Task: estimate the LDA result for the (10-10) AlCoHf surface (P-62m, no. 189) (17.7 Å film).
Answer: vacuum work function 3.77 eV

Q: What does LDA give for the (100) AlAu2Sr2 surface (Fdd2, no. 43) (5.4 Å film)?
A: The vacuum work function is 2.35 eV.